Crystal, Space group, Theory, Result
monoclinic C16H14CuO6, P2_1/c, r²SCAN+rVV10, "B/G 1.96; longitudinal sound velocity vL 4.07 km/s; vt 2.24 km/s; mean sound speed 2.50 km/s; Debye temperature θD 356 K; κL,min 1.1 W/m-K"
monoclinic BaMnP2O8, C2/m, r²SCAN+U shifted to the HSE06 gap, long-wavelength index of refraction 1.88; ion-clamped dielectric constant 3.54; real part of the complex refractive index at 589 nm 1.95; Δn (long-wavelength limit) 0.044; birefringence value (Δn) at λ = 589 nm 0.060; Abbe coefficient 16
monoclinic PuBi2K3S6, C2/m, r²SCAN+rVV10, electron occupation of the 3p subshell per potassium atom 6.0; centroid of the occupied K 3p PDOS (E_VBM = 0) -14.08 eV; electron occupation of the 6s subshell per bismuth atom 2.0; centroid of the occupied Bi 6s PDOS (E_VBM = 0) -10.44 eV; electron occupation of the 6p subshell per bismuth atom 2.1; electron occupation of the 6d subshell per plutonium atom 2.0
monoclinic ScNa3I4Br2, C2, r²SCAN+rVV10, theoretical spin-orbit-corrected direct band-gap energy 2.60 eV
orthorhombic PaCuKS3, Cmcm, r2SCAN meta-GGA, formation enthalpy -1.54 eV per atom
tetragonal Ir12Hf3Sc, P4/mmm, r2SCAN meta-GGA, density of states at the Fermi energy 0.84 per eV per atom
Ca2Ir2Zn3Sn, Cm, r2SCAN meta-GGA, elastic stiffness constant C46 0.9 GPa
tetragonal ZnMgLa6, I4/mmm, r2SCAN meta-GGA, first-neighbor distance r(La–Mg) 3.33 Å; first-neighbor distance r(La–Zn) 3.33 Å; La–La nearest-neighbor distance 3.75 Å
Cu2FeSiS4, I-42m, r2SCAN meta-GGA, bulk modulus K 87 GPa
trigonal NpCaRbCl6, P-31c, r²SCAN+U, principal component of the electric field gradient at the rubidium site -0.31 ×10²¹ V/m²; asymmetry parameter of the electric field gradient at Rb 0.00; Rb quadrupolar coupling constant CQ (absolute value) 1.01 MHz; highest Rb NQR frequency 0.507 MHz; principal component of the electric field gradient at the calcium site 0.44 ×10²¹ V/m²; asymmetry parameter of the electric field gradient at Ca 0.00
tetragonal AuPdSrGe2, I-4m2, r2SCAN meta-GGA, absorptive part of the interband relative permittivity at 3 eV 11; absorptive part of the interband relative permittivity at 5 eV 5.8
BiPdTe, Pmn21, r²SCAN+rVV10, spectral reflectance R(λ) at 450 nm 58 %; spectral reflectance R(λ) at 550 nm 60 %; spectral reflectance R(λ) at 633 nm 57 %; spectral reflectance R(λ) at 650 nm 58 %